r2SCAN meta-GGA gives cubic CuIn2O4 (space group Fd-3m) a density of states within about 0.4 eV of the Fermi level of 0.444 states/eV per atom, a spin polarisation near the Fermi level of -96.52 % and a largest spin moment on one atom of 0.641 μB.
mBJ predicts that rhombohedral YScBi2O6 (space group R3) has a hole mass (harmonic mean over directions) of 0.840 m_e.